First-principles data

formula & symmetry & system & method & remark & result \\
\hline
V2AuAl & I4/mmm & 197Au Mössbauer spectrum & r2SCAN meta-GGA & - & QS(Au) -2.77 mm/s; electric field gradient V$_{zz}$ at Au -26.1 ×10²¹ V/m²; EFG asymmetry parameter η at the Au site 0.00 \\
Sc$_3$Fe$_7$Co$_2$ & R-3m, rhombohedral & - & r²SCAN + SOC & - & MCA constant -0.22 MJ/m³; anisotropy energy E$_{ani}$ -0.026 meV per magnetic atom \\
NaLi$_4$Cu$_3$F$_{12}$ & Im-3, cubic & - & HSE06 hybrid DFT & - & largest unsigned sphere-projected magnetic moment among copper sites 0.82 μ_B \\
YMnIr & Imma, orthorhombic & - & r²SCAN + SOC & - & MCA constant 1.88 MJ/m³; anisotropy energy E$_{ani}$ 0.63 meV per magnetic atom \\
Mg$_2$Cd$_3$Se$_5$ & I-4m2, tetragonal & point defect Cd$_{i}$ & r²SCAN+rVV10 with HSE06 band edges & further charges may be stable & (+2/+1) defect level above the top of the valence band 2.12 eV; (+2/+1) defect level below the bottom of the conduction band 0.13 eV \\
Ag$_2$HgRhF$_8$ & P2/m, monoclinic & - & r2SCAN meta-GGA & - & magnon stiffness 217 meV Å²; exchange stiffness constant A$_{ex}$ 0.49 pJ/m \\
Ni6PtGa & P-6m2 & - & r²SCAN + SOC & - & Ga orbital moment for magnetization along the c axis -0.003 μ_B; orbital moment of Ga for a-axis magnetisation -0.002 μ_B \\
AcAuGa6 & P4/mmm & - & r2SCAN meta-GGA & - & electric field gradient V$_{zz}$ at Au 3.24 ×10²¹ V/m²; EFG asymmetry parameter η at the Au site 0.00; absolute value of eQV_zz/h at the gold nucleus 42.9 MHz; Au NQR frequency ν$_{NQR}$ (highest line) 21.4 MHz \\
Ba2AgSbO6 & I4/m & - & HSE06 + SOC & - & intrinsic a-axis thermopower at 900 K -602 μV K⁻¹; Seebeck coefficient along c at zero doping and T = 900 K 283 μV K⁻¹ \\
CuAuSe$_3$S & P2$_1$/m, monoclinic & - & r2SCAN meta-GGA & - & electric field gradient V$_{zz}$ at Au 25.7 ×10²¹ V/m²; EFG asymmetry parameter η at the Au site 0.21 \\
Ba2Ir2Sn2N & C2/m & - & r2SCAN meta-GGA & - & electric field gradient V$_{zz}$ at Ir 7.85 ×10²¹ V/m²; EFG asymmetry parameter η at the Ir site 1 \\
MgAu$_3$ & P6$_3$/mmc, hexagonal & - & r2SCAN meta-GGA & - & electric field gradient V$_{zz}$ at Au -6.37 ×10²¹ V/m²; EFG asymmetry parameter η at the Au site 0.86 \\
Ba4TiN4 & P-1 & S on N's site, site 2i at 0.08 0.64 0.14, in equilibrium with the phases into which the crystal would decompose & r²SCAN with HSE06 band edges & further charges may be stable & defect formation energy with E$_F$ halfway between the VBM and CBM 1.03 eV \\
V$_4$Pd$_5$Pt$_4$ & I4/m, tetragonal & - & r²SCAN + SOC & - & Pt orbital moment for magnetization along the c axis 0.002 μ_B; orbital moment of V for a-axis magnetisation 0.045 μ_B \\
Au$_4$Zn & I4/m, tetragonal & gold-197 Mössbauer spectra & r2SCAN meta-GGA & - & QS(Au) -0.54 mm/s; electric field gradient V$_{zz}$ at Au -4.80 ×10²¹ V/m²; EFG asymmetry parameter η at the Au site 0.61 \\
triiron aluminide & I4/mmm, tetragonal & - & r2SCAN meta-GGA & - & elastic anisotropy (universal index) 4.7 \\
Pd$_5$Pt$_4$Ag & P4/mmm, tetragonal & - & r2SCAN meta-GGA & - & elastic anisotropy (universal index) 1.2 \\
HfTa$_3$Fe$_8$ & R3m, rhombohedral & - & r²SCAN + SOC & - & MCA constant -2.25 MJ/m³; anisotropy energy E$_{ani}$ -0.29 meV per magnetic atom \\
Cs$_3$OsN$_3$ & P6$_3$/m, hexagonal & - & r²SCAN+rVV10 & - & absolute value of eQV_zz/h at the osmium nucleus 1325 MHz; Os NQR frequency ν$_{NQR}$ (highest line) 663 MHz \\
a-Sc$_{0.9}$B$_{0.1}$O$_{1.5}$ on a 4H-SiC substrate & - & - & r2SCAN meta-GGA & a learned potential made the glass & gate dielectric density 3.549 g/cm3; insulator ε$_∞$ 4.021 \\
AsP$_5$ & Cm, monoclinic & point defect Si$_{P}$, Wyckoff site 2a, x = 0.6, y = 0, z = 0.7 & HSE06 hybrid DFT & - & (0/-1) defect level above the top of the valence band 0.05 eV; (0/-1) defect level below the bottom of the conduction band 0.72 eV \\
MgCrON & P4/mmm, tetragonal & - & r²SCAN + SOC & - & orbital moment of Cr for a-axis magnetisation -0.023 μ_B \\
Sc$_2$Mg$_3$Fe$_2$ & Cmmm, orthorhombic & - & r²SCAN + SOC & - & MCA constant 0.38 MJ/m³; anisotropy energy E$_{ani}$ 0.17 meV per magnetic atom \\
TiCoIr2 & P4/mmm & - & r2SCAN meta-GGA & - & electric field gradient V$_{zz}$ at Ir 14.8 ×10²¹ V/m²; EFG asymmetry parameter η at the Ir site 0.57; absolute value of eQV_zz/h at the iridium nucleus 291 MHz; Ir NQR frequency ν$_{NQR}$ (highest line) 153 MHz \\